With r2SCAN, we obtain for BeCuSn2As4 in I-4, No. 82 a ΔE_f of -0.13 eV per atom. With PBEsol, we obtain for Na5CuO2Te in P4/mmm, No. 123 a ΔE_f of -1.06 eV per atom. Calculations on Sr2CaIrO6 in P21/c with r2SCAN (remark: not the ground state) yield a ΔE_f of -2.36 eV per atom. With PBEsol, we obtain for Na2HI in P4/mmm, No. 123 a ΔE_f of -0.62 eV per atom. With OFR2, we obtain for Au3Sn4 in C2/m, No. 12 (remark: doubtful: it includes the strain energy of another functional's geometry) a ΔE_f of -0.13 eV per atom. With rVV10, we obtain for PdTiNi2Ge2 in P-6m2, No. 187 a ΔE_f of -0.17 eV per atom. With LDA, we obtain for NbRh in Cmmm, No. 65 (remark: doubtful: it includes the strain energy of another functional's geometry) a ΔE_f of -0.39 eV per atom. With MACE-MPA-0 (machine-learned potential), we obtain for Nd2InNO3 in I4mm, No. 107 a ΔE_f of -2.17 eV per atom. Calculations on TaCo5Zn4 in P4/mmm, No. 123 with MACE-MPA-0 (machine-learned potential) yield a ΔE_f of -0.06 eV per atom. With WC, we obtain for Hf3Sn in Pm-3n, No. 223 a ΔE_f of -0.27 eV per atom. Calculations on monoclinic LaTaO4 with MS0 (remark: doubtful: it includes the strain energy of another functional's geometry) yield a ΔE_f of -3.42 eV per atom. With PBEsol, we obtain for CdMn2SSe2 in Imm2, No. 44 (remark: not the ground state) a ΔE_f of -0.36 eV per atom. Calculations on Nb6MoCo5 in Immm with MACE-MPA-0 (machine-learned potential) yield a ΔE_f of -0.03 eV per atom. Calculations on ordered PbS0.25Se0.75 in R-3m, No. 166 with PBEsol yield a ΔE_f of -0.54 eV per atom. With r2SCAN, we obtain for ordered HgSi0.25Ge0.75 in Pmm2, No. 25 a ΔE_f of 0.23 eV per atom. Calculations on cubic perovskite CsCdF3 in Pm-3m, No. 221 with PET-MAD-S 1.6+D3(BJ) (machine-learned potential) yield a ΔE_f of -2.77 eV per atom. Calculations on CoPtGeSi in Pmc21 with LAK (remark: doubtful: it includes the strain energy of another functional's geometry) yield a ΔE_f of -0.29 eV per atom. With WC, we obtain for Hg3SnSe3Te in Amm2, No. 38 a ΔE_f of -0.29 eV per atom. Calculations on Mo3Pt2Cu3 in R32, No. 155 with PBEsol yield a ΔE_f of 0.10 eV per atom. With SevenNet-l3i5 (machine-learned potential), we obtain for Ir7NiGe4 in C2/m, No. 12 a ΔE_f of -0.13 eV per atom. With r2SCAN, we obtain for Co5B2 in Cmmm (remark: doubtful: it relaxed to a cell whose proportions differ from the given one's by over 8%) a ΔE_f of -0.09 eV per atom. Calculations on TiMnIrRu in P4_2/mmc, No. 131 with r²SCAN+rVV10 yield a ΔE_f of -0.66 eV per atom. Calculations on LiB3S5 in P1, No. 1 with rSCAN (remark: doubtful: it includes the strain energy of another functional's geometry) yield a ΔE_f of -0.67 eV per atom. With PET-OMat-S (machine-learned potential), we obtain for PbCd5S4Se2 in P3m1, No. 156 a ΔE_f of -0.58 eV per atom.